* the gas-phase reaction SbMe2(SiH3) → SbMe2 + SiH3: r2SCAN-D4//PBE0-D3(BJ) bond dissociation energy at 298 K (as an enthalpy) 227.1 kJ/mol
* the gas-phase reaction Y(NMe2)3 → Y(NMe2)2 + NMe2: PBE0-D3(BJ) (remark: not checked against measurements) bond dissociation energy at 298 K (as an enthalpy) 326.7 kJ/mol, ΔS<sub>rxn</sub> at 298 K and 1 bar 185 J/(mol K)
* the gas-phase reaction BMe2(OiPr) → BMe(OiPr) + Me: CCSD(T)//PBE0-D3(BJ) (remark: not checked against measurements) bond dissociation energy at 298 K (as an enthalpy) 423.4 kJ/mol
* gas-phase reaction Hf(nPr)4 → Hf(nPr)3 + nPr: PBE0-D3(BJ) (remark: not checked against measurements) bond dissociation energy at 298 K (as an enthalpy) 308.2 kJ/mol, ΔS<sub>rxn</sub> at 298 K and 1 bar 203 J/(mol K)
* gas-phase reaction WH6 → WH5 + H: ωB97M(2)//PBE0-D3(BJ) (remark: not checked against measurements) bond dissociation energy at 298 K (as an enthalpy) 276.4 kJ/mol
* the gas-phase reaction Ir(hfac)3 → Ir(hfac)2 + hfac, hfac: hexafluoroacetylacetonato: PBE0-D3(BJ) (remark: not checked against measurements) bond dissociation energy at 298 K (as an enthalpy) 330.7 kJ/mol, ΔS<sub>rxn</sub> at 298 K and 1 bar 245 J/(mol K)
* the gas-phase reaction Ir(allyl)(C2H4)2 → Ir(allyl)(C2H4) + C2H4: PBE0-D3(BJ) (remark: not checked against measurements) bond dissociation energy at 298 K (as an enthalpy) 160.9 kJ/mol, ΔS<sub>rxn</sub> at 298 K and 1 bar 176 J/(mol K)
* gas-phase reaction Ti(CH2SiMe3)Cl3 → TiCl3 + CH2SiMe3: CCSD(T)//PBE0-D3(BJ) bond dissociation energy at 298 K (as an enthalpy) 245.8 kJ/mol
* gas-phase reaction SiF3(StBu) → SiF3 + StBu: PBE0-D3(BJ) (remark: not checked against measurements) bond dissociation energy at 298 K (as an enthalpy) 383.5 kJ/mol, ΔS<sub>rxn</sub> at 298 K and 1 bar 178 J/(mol K)
* gas-phase reaction Ga(CF3)3 → Ga(CF3)2 + CF3: PBE0-D3(BJ) (remark: not checked against measurements) bond dissociation energy at 298 K (as an enthalpy) 269.4 kJ/mol, ΔS<sub>rxn</sub> at 298 K and 1 bar 190 J/(mol K)
* gas-phase reaction SiMe(OMe)3 → SiMe(OMe)2 + OMe: ωB97M-V//PBE0-D3(BJ) (remark: not checked against measurements) bond dissociation energy at 298 K (as an enthalpy) 512.7 kJ/mol, reaction Gibbs energy, Δ<sub>r</sub>G, at T = 298 K and p = 1 bar 461 kJ/mol, reaction Gibbs energy, Δ<sub>r</sub>G, at T = 500 K and p = 1 bar 424 kJ/mol, reaction Gibbs energy, Δ<sub>r</sub>G, at T = 700 K and p = 1 bar 387 kJ/mol
* gas-phase reaction Ru(CO)3(tBu-dad) → Ru(CO)2(tBu-dad) + CO, tBu-dad: 1,4-di-tert-butyl-1,4-diazabutadiene: r2SCAN-D4//PBE0-D3(BJ) (remark: this method missed its lab check; the functionals disagree widely; the program warned about an electronic state; a ground state's spin is unsure) bond dissociation energy at 298 K (as an enthalpy) 179.0 kJ/mol
* gas-phase reaction AsMe2(SiH3) → AsMe2 + SiH3: ωB97M-V//PBE0-D3(BJ) bond dissociation energy at 298 K (as an enthalpy) 263.4 kJ/mol, reaction Gibbs energy, Δ<sub>r</sub>G, at T = 298 K and p = 1 bar 216 kJ/mol, reaction Gibbs energy, Δ<sub>r</sub>G, at T = 500 K and p = 1 bar 184 kJ/mol, reaction Gibbs energy, Δ<sub>r</sub>G, at T = 700 K and p = 1 bar 152 kJ/mol
* gas-phase reaction Si(NHMe)(OMe)3 → Si(OMe)3 + NHMe: ωB97M(2)//PBE0-D3(BJ) (remark: not checked against measurements) bond dissociation energy at 298 K (as an enthalpy) 457.8 kJ/mol
* the gas-phase reaction Cr(CO)5(PF3) → Cr(CO)4(PF3) + CO: PBE0-D3(BJ) (remark: this method missed its lab check) bond dissociation energy at 298 K (as an enthalpy) 190.7 kJ/mol, ΔS<sub>rxn</sub> at 298 K and 1 bar 153 J/(mol K)
* the gas-phase reaction PdI2 → PdI + I: ωB97M(2)//PBE0-D3(BJ) (remark: not checked against measurements) bond dissociation energy at 298 K (as an enthalpy) 174.3 kJ/mol
* gas-phase reaction Zr(NMe2)3(NEtMe) → Zr(NMe2)2(NEtMe) + NMe2: CCSD(T)//PBE0-D3(BJ) (remark: not checked against measurements) bond dissociation energy at 298 K (as an enthalpy) 374.9 kJ/mol
* the gas-phase reaction Ru(Me-amd)2(CO)2 → Ru(Me-amd)2(CO) + CO, Me-amd: N,N'-dimethylacetamidinato: r2SCAN-D4//PBE0-D3(BJ) (remark: this method missed its lab check) bond dissociation energy at 298 K (as an enthalpy) 202.4 kJ/mol
* gas-phase reaction InH2(OMe) → InH2 + OMe: ωB97M-V//PBE0-D3(BJ) (remark: not checked against measurements) bond dissociation energy at 298 K (as an enthalpy) 322.6 kJ/mol, reaction Gibbs energy, Δ<sub>r</sub>G, at T = 298 K and p = 1 bar 278 kJ/mol, reaction Gibbs energy, Δ<sub>r</sub>G, at T = 500 K and p = 1 bar 247 kJ/mol, reaction Gibbs energy, Δ<sub>r</sub>G, at T = 700 K and p = 1 bar 217 kJ/mol
* gas-phase reaction TaF4(NEt2) → TaF3(NEt2) + F: PBE0-D3(BJ) bond dissociation energy at 298 K (as an enthalpy) 568.4 kJ/mol, ΔS<sub>rxn</sub> at 298 K and 1 bar 147 J/(mol K)
* the gas-phase reaction GeMe3(SiCl3) → GeMe3 + SiCl3: CCSD(T)//PBE0-D3(BJ) bond dissociation energy at 298 K (as an enthalpy) 329.3 kJ/mol
* gas-phase reaction TaCl5(NMe3) → TaCl5 + NMe3: ωB97M(2)//PBE0-D3(BJ) (remark: not checked against measurements) bond dissociation energy at 298 K (as an enthalpy) 109.6 kJ/mol
* gas-phase reaction Si(CH2Ph)(NMe2)3 → Si(NMe2)3 + CH2Ph: ωB97M-V//PBE0-D3(BJ) bond dissociation energy at 298 K (as an enthalpy) 348.0 kJ/mol, reaction Gibbs energy, Δ<sub>r</sub>G, at T = 298 K and p = 1 bar 285 kJ/mol, reaction Gibbs energy, Δ<sub>r</sub>G, at T = 500 K and p = 1 bar 241 kJ/mol, reaction Gibbs energy, Δ<sub>r</sub>G, at T = 700 K and p = 1 bar 196 kJ/mol
* gas-phase reaction CCl4 → CCl3 + Cl: ωB97M(2)//PBE0-D3(BJ) bond dissociation energy at 298 K (as an enthalpy) 286.4 kJ/mol
* gas-phase reaction SiMe3Et → SiMe2Et + Me: CCSD(T)//PBE0-D3(BJ) bond dissociation energy at 298 K (as an enthalpy) 383.8 kJ/mol
* gas-phase reaction Fe(C6H6)(dmbd) → Fe(dmbd) + C6H6, dmbd: 2,3-dimethylbutadiene: ωB97M(2)//PBE0-D3(BJ) (remark: not checked against measurements; far from the other functionals) bond dissociation energy at 298 K (as an enthalpy) 479.7 kJ/mol
* gas-phase reaction Cu(triaz) → Cu + triaz, triaz: 1,3-diisopropyltriazenido: PBE0-D3(BJ) (remark: not checked against measurements) bond dissociation energy at 298 K (as an enthalpy) 241.3 kJ/mol, ΔS<sub>rxn</sub> at 298 K and 1 bar 137 J/(mol K)
* gas-phase reaction TeCl(NCO) → TeCl + NCO: CCSD(T)//PBE0-D3(BJ) (remark: not checked against measurements; spin-orbit coupling is treated only roughly) bond dissociation energy at 298 K (as an enthalpy) 240.0 kJ/mol
* the gas-phase reaction Si(NMe2)3(SH) → Si(NMe2)3 + SH: ωB97M-V//PBE0-D3(BJ) (remark: not checked against measurements) bond dissociation energy at 298 K (as an enthalpy) 408.2 kJ/mol, reaction Gibbs energy, Δ<sub>r</sub>G, at T = 298 K and p = 1 bar 358 kJ/mol, reaction Gibbs energy, Δ<sub>r</sub>G, at T = 500 K and p = 1 bar 323 kJ/mol, reaction Gibbs energy, Δ<sub>r</sub>G, at T = 700 K and p = 1 bar 290 kJ/mol
* gas-phase reaction ScI2 → ScI + I: CCSD(T)//PBE0-D3(BJ) (remark: not checked against measurements; a ground state's spin is unsure; the program warned about an electronic state) bond dissociation energy at 298 K (as an enthalpy) 334.0 kJ/mol
* the gas-phase reaction BMe3(SMe2) → BMe3 + Me2S: CCSD(T)//PBE0-D3(BJ) bond dissociation energy at 298 K (as an enthalpy) 35.5 kJ/mol
* gas-phase reaction TiCl3(NMe2) → TiCl3 + NMe2: CCSD(T)//PBE0-D3(BJ) (remark: not checked against measurements) bond dissociation energy at 298 K (as an enthalpy) 321.5 kJ/mol